monoclinic strontium manganese oxide (Sr$_{7}$Mn$_{4}$O$_{15}$) in P2$_{1}$/c, no. 14 / r²SCAN+U / bulk modulus: 117 GPa
MgAg2In in Fm-3m / DFT (r2SCAN) / bulk modulus: 80 GPa
Sm2V2O7 in Fd-3m / r²SCAN+U / bulk modulus: 208 GPa
monoclinic CrO$_{2}$F$_{2}$ in P2$_{1}$/c, no. 14 / r²SCAN+rVV10 / bulk modulus: 21 GPa
monoclinic calcium bismuth gallium oxide (Ca$_{2}$BiGaO$_{6}$) in P2$_{1}$/c, no. 14 / DFT (r2SCAN) / bulk modulus: 153 GPa
trigonal calcium zinc antimonide (CaZn$_{2}$Sb$_{2}$) in P-3m1, no. 164 / r²SCAN+rVV10 / bulk modulus: 53 GPa
rhombohedral Al4C3 in R-3m / r²SCAN+rVV10 / bulk modulus: 173 GPa [measured: bulk modulus 233 GPa]
CaAs2O6 in P-31m / r²SCAN+rVV10 / bulk modulus: 138 GPa
monoclinic Nb$_{2}$O$_{2}$F$_{3}$ in C2/c, no. 15 / DFT (r2SCAN) / bulk modulus: 106 GPa
Mg3V2O8 in Cmce / r²SCAN+U / bulk modulus: 121 GPa
Ca2Mo3O8 in P-1 / r²SCAN+U / bulk modulus: 125 GPa
trigonal zirconium telluride (Zr$_{5}$Te$_{6}$) in P-3m1, no. 164 / r²SCAN+rVV10 / bulk modulus: 78 GPa
triclinic Ag-Zn-Al compound Ag$_{4}$Zn$_{3}$Al$_{2}$ in P-1, no. 2 / DFT (r2SCAN) / bulk modulus: 105 GPa
rhombohedral LiSr$_{2}$O$_{2}$Cl in R-3m, no. 166 / DFT (r2SCAN) / bulk modulus: 53 GPa
trigonal copper telluride (Cu$_{15}$Te$_{8}$) in P3m1, no. 156 / DFT (r2SCAN) / bulk modulus: 54 GPa
MgCdZn2O4 in I-42m / DFT (r2SCAN) / bulk modulus: 131 GPa
Ca3AsN in Pnma / r²SCAN+rVV10 / bulk modulus: 67 GPa
monoclinic PrSbO$_{4}$ in P2$_{1}$/c, no. 14 / DFT (r2SCAN) / bulk modulus: 155 GPa
tetragonal sodium zinc tin sulfide (Na$_{2}$ZnSnS$_{4}$) in I-4, no. 82 / DFT (r2SCAN) / bulk modulus: 33 GPa
monoclinic ScSbSe$_{3}$ in P2$_{1}$/m, no. 11 / r²SCAN+D4 / bulk modulus: 31 GPa
tetragonal beryllium tin antimonide (BeSnSb$_{2}$) in I-42d, no. 122 / r²SCAN+rVV10 / bulk modulus: 54 GPa
orthorhombic lutetium germanide (Lu$_{3}$Ge$_{4}$) in Cmcm, no. 63 / DFT (r2SCAN) / bulk modulus: 86 GPa
tetragonal strontium bismuth oxide (Sr$_{10}$Bi$_{4}$O$_{3}$) in I4/mmm, no. 139 / r²SCAN+rVV10 / bulk modulus: 40 GPa
hexagonal lanthanum palladium antimonide (LaPd$_{6}$Sb$_{4}$) in P-6m2, no. 187 / DFT (r2SCAN) / bulk modulus: 120 GPa